Computed values

Calculations on an O atom (bonded to 1 Ga and 2 Zn; 3.02 Å from the defect) at an O vacancy holding one H (charge +1; as H on metal; the missing O was bonded to 3 Ga; nearest metals Ga at 1.6 Å, Ga at 2.1 Å, Ga at 2.7 Å, Ga at 2.8 Å and In at 3.3 Å) in amorphous InGaZnO4 generated with a cooling rate of 3 K/ps with DFT-r2SCAN (remark: such values missed their lab check; a learned potential made the glass; includes a lasting rearrangement of the glass) yield a quadrupole coupling C_Q of ¹⁷O of 3.20 MHz and a field-gradient asymmetry η of 0.23.